Computed values

[PET-OMat-S (machine-learned potential)] Co3Rh3ScP4 (Pm), [010] axis strained uniaxially by -1.2%: energy relative to the unstrained cell = 0.980 meV/atom, uniaxial stress, positive in tension = -2.090 GPa